Computed values

[r2SCAN, against HSE06's band edges] Tl4BeAl4Si2S13 (space group I-4c2), P on S's site: E_A − E_V of the dopant = 0.81 eV, min(E_T − E_V, E_C − E_T) for the deepest defect level = 0.81 eV
[r2SCAN+rVV10] HgSbF7 (space group Pnma): volume per atom = 17.3 Å^3/atom
[r2SCAN] Sm2ScAu3Sb4 (space group I-42d, #122): enthalpy of formation = -0.87 eV per atom
[r2SCAN] CdAl8B14 (space group P-6m2, #187): bulk modulus B_0 = 150 GPa
[r2SCAN] HfNbO3N (space group P-1): volume per atom = 11.2 Å^3/atom
[r2SCAN] Co6Pt18BP3 (space group P4/mmm, #123): volume per atom = 14.4 Å^3/atom
[r2SCAN+rVV10] LiOH·H2O(100) surface (space group Ama2, #40): E_surf = 0.50 J/m²
[r2SCAN+rVV10] MgZn2In4Al3SnSbN12 (space group P1): mass density = 5.83 g/cm³, ΔE vs. competing phases = 30 meV per atom